Simulation summary

crystal, space group, system, method, remark, result
In4Ga2P3As3, Pm, "neutral In-on-Ga antisite (next to 1 As and 3 P), 24-atom cell", HSE12s, -, calculated maximum gap around the Fermi energy 1.040 eV; calculated gap between the highest occupied and lowest unoccupied levels 1.040 eV
Sn₇ZnO₈, Amm2, "lead replacing tin (PbSn) (site 2 of 5), on 1 of 14 sublattice sites", r²SCAN+rVV10, -, substitutional energy 0.26 eV
monoclinic InNbO₄(001), -, 5.1-Å-thick slab, hybrid DFT (HSE06), -, calculated band gap 4.24 eV
Sc₆AlN₇, R3̄, "oxygen replacing nitrogen (ON) (next to 6 Sc), on 1 of 14 sublattice sites", r²SCAN+D3(BJ), -, calculated maximum gap around the Fermi energy 0.746 eV; calculated gap between the highest occupied and lowest unoccupied levels 0.000 eV
Ti₅Pd, Cmmm, -, TM, -, density of electronic states g(E) within roughly 0.4 eV on either side of the Fermi level 1.448 states/eV per atom
PdSn₄, C2/m, "lead replacing tin (PbSn) (site 3 of 3), on 1 of 24 sublattice sites", PET-OMAD-S (machine-learned potential), doubtful, substitutional energy 0.24 eV
Sc4PtZn2Ga, R-3m, "Lu substituting for Sc (8-fold site), 1 in 16", PET-OMat-S (machine-learned potential), -, substitutional energy 0.14 eV
HfCuSi₂(100), P4/nmm, 9.1-Å-thick slab, r²SCAN+SOC, -, E_vac − EF 4.54 eV